Computed values

Calculations on Nb on Ga's site in GaAlSb2 (P-4m2) (an ordered alloy) with HSE yield a distance from the Nb atom to its nearest neighbour, Sb (charge 0) of 2.73 Å and a displacement of the Nb atom from the lattice site (charge 0) of 0.03 Å.